Q: What does r2SCAN+D4 give for YSbTe$_4$ (P4mm)?
A: The V/N is 30 Å³ per atom.

Q: What does DD-r2SCANH with spin-orbit coupling give for NaIOF$_2$ (Cmcm)?
A: The bandgap difference (lowest direct − fundamental, DD-r2SCANH) is 0.14 eV.